According to r²SCAN on HSE06 geometries, Cl incorporated on the O sublattice adjacent to N incorporated on the O sublattice in monoclinic ZrO2 (P21/c) (charge +1, spin 1/2, on the O site with 3 Zr at a mean 2.09 Å and the O site with 3 Zr at a mean 2.09 Å, about C1 symmetry, nucleus: Zr with 6 O at 2.06 to 2.30 Å and 1 N at 2.16 Å, 2.16 Å from the atom with the most spin) (remark: this charge is never the stable one) has a quadrupole coupling eQVzz/h of ⁹¹Zr of -23.4 MHz and a net spin on the atom (in its Voronoi cell) of 0.004 electrons. According to DD-PBE0 on HSE06 geometries, Sc incorporated on the Hf sublattice adjacent to a missing O atom in HfZrO4 (Pc) (polar orthorhombic phase, Hf and Zr in alternate (001) planes, charge +2, spin 1/2, on the O site with 2 Hf and 1 Zr at a mean 2.11 Å, about C1 symmetry, nucleus: Zr with 7 O at 2.09 to 2.22 Å, 2.17 Å from the atom with the most spin) has a quadrupole coupling eQVzz/h of ⁹¹Zr of 13.7 MHz and a net spin on the atom (in its Voronoi cell) of -0.012 electrons.